Calculations on an ultrathin sheet of Hf2S6Zr (+0.75% equibiaxial in-plane strain) with HSEsol yield a calculated min. direct gap of 2.091 eV. With GGA-PBEsol, we obtain for BInNP (P3m1, No. 156) an E_form of -0.20 eV atom⁻¹. With HSE06@PBE, we obtain for ordered In0.5Ga0.5S (P-6m2, No. 187) a calculated VBM–CBM gap of 1.78 eV. With GGA-PBEsol, we obtain for AlGaHg2O4 (P-3m1, No. 164) an E_form of -1.57 eV atom⁻¹. With GGA-PBE, we obtain for ordered AgCl0.5Br0.5 (R-3m, No. 166) (-3% (0001) biaxial strain) (remark: doubtful) an ε_∞ (isotropic average) of 5.548. With SevenNet-0 (machine-learned potential), we obtain for MnAuCoNi5 (Pmmm) a bulk modulus B_0 of 184 GPa. With PET-OMAD-S (machine-learned potential), we obtain for C3N3Ru2Ta4 (P-62m, No. 189) (+1.5% (10-10) biaxial strain) a ΔE vs. the undeformed cell of 8.529 meV per atom and an average in-plane stress (σ_xx + σ_yy)/2 (tensile > 0) of 8.618 GPa. With GW (G₀W₀@PBE), we obtain for CuPt-ordered Ga0.5Al0.5As a calculated VBM–CBM gap of 1.45 eV.